DFT results

Task: estimate the r2SCAN meta-GGA result for an H atom (of a hydroxyl; nearest O at 1.034 and 1.44 Å; its O has Ga at 1.86 Å (which has 4 O), In at 2.09 Å (6 O)) at interstitial H (charge +1; as a hydroxyl; nearest metals Ga at 2.5 Å, Ga at 2.5 Å, In at 2.6 Å, Ga at 2.7 Å and In at 3.1 Å) in amorphous In-Ga-Zn-O (In:Ga:Zn = 2:2:1) (remark: such values missed their lab check, which had only other elements; a learned potential made the glass).
Answer: quadrupolar coupling C_Q(²H) 0.125 MHz and EFG asymmetry parameter η 0.13

Q: What does r2SCAN meta-GGA give for an O atom (bonded to 2 Ga and 1 Zn; 3.59 Å from the defect) at interstitial H (charge +1; as a hydroxyl; nearest metals Ga at 2.3 Å, Zn at 2.3 Å, Ga at 2.4 Å, Ga at 2.6 Å and Zn at 2.8 Å) in amorphous Ga-Zn oxide (Ga:Zn = 1:1) (remark: not checked against measurements; a learned potential made the glass; without the cell's charged background, about 0.2 eV higher per unit of positive charge; with the core hole its sign may differ)?
A: The initial-state O 1s core-level binding energy shift relative to the O average in the defect-free film is 0.41 eV and the O 1s binding energy shift in the initial-state approximation, relative to the same atom without the defect is 0.13 eV.

Task: estimate the DFT (PBEsol) result for a cluster of 2 Ti atoms on the clean (100) surface of distorted cubic TaN (lowest-energy structure found, unreacted with the surface) (remark: the same calculation in r2SCAN+rVV10 missed its lab check; rests on an intact structure that is metastable against reacting with the surface; a soft, vacancy-free slab, unlike the real crystal).
Answer: binding energy per atom relative to isolated adatoms (positive = bound) 0.63 eV, detachment energy of one atom to an isolated adatom 1.25 eV, ΔE per atom relative to bulk metal 0.93 eV and binding energy per atom relative to free atoms (positive = bound) 4.89 eV

Q: What does r2SCAN+rVV10 give for a 6-atom Ta nanocluster on the hydroxylated α-Al₂O₃(0001) surface carrying 15.3 bridging OH per nm² (remark: this method missed its lab check; reactions weren't searched for, so a lower one may exist)?
A: The energy of the surface-bond-breaking configuration relative to the lowest-energy intact configuration is -2.17 eV.

Task: estimate the DFT-LDA result for t-phase ZrO₂ (space group P42/nmc) with 6.25 cation% La and 6.25 cation% Ta (in-plane cell vectors of the polar phase's (001) plane scaled by 0% biaxial strain, own orientation of lowest energy, one special quasi-random Zr₂₈La₂Ta₂O₆₄ cell) (remark: the same calculation in r2SCAN+rVV10 missed its lab check).
Answer: average clamped static dielectric constant 47.5, static ε^S_33 in the film frame, with the fourfold axis in the film plane 66.8, smallest principal static relative permittivity, strain-clamped 22.2, intermediate principal low-frequency dielectric constant at constant strain, ionic plus electronic 52.6 and ε_max^S (static, largest principal value) 67.8

Q: What does r2SCAN meta-GGA give for single hydrogen atom at an oxygen vacancy site in amorphous In-Ga-Zn oxide, cation ratio In:Ga:Zn = 3:2:1 (charge state -1, H bonded to In (1.77 Å) and Zn (1.99 Å), closest O 2.53 Å away from H) (remark: a learned potential made the glass; this method's wavenumbers just missed their lab check)?
A: The highest harmonic wavenumber of H is 1606 1/cm and the Bader net charge on hydrogen is -0.39 e.

Task: estimate the HSE06 ΔSCF on r2SCAN+rVV10 geometries result for a surface O atom (bonded to 3 Hf, and to Si of the adsorbate; 1.2 Å below the adsorbate-free surface's top heavy atom) beside intact adsorbed SiF4 on hydroxylated monoclinic HfO2(-111), with 2.3 terminal OH and 2.3 bridging OH per nm² (coverage 0.76 per nm²) (remark: its lab check passed, but had no case like this).
Answer: O 1s core-level binding energy (CLBE, from the surface's pre-adsorption vacuum level, aligned to one measured peak) 535.82 eV and ΔE_B(O 1s) relative to the substrate line 0.62 eV

Task: estimate the rev-vdW-DF2 result for the reaction CH3CH2CHCH2* → CH3CHCHCH2* + H* on Rh(111) (remark: this method missed its lab check).
Answer: activation energy from the adsorbed reactant 0.28 eV and TS energy vs. gas-phase reactant -1.08 eV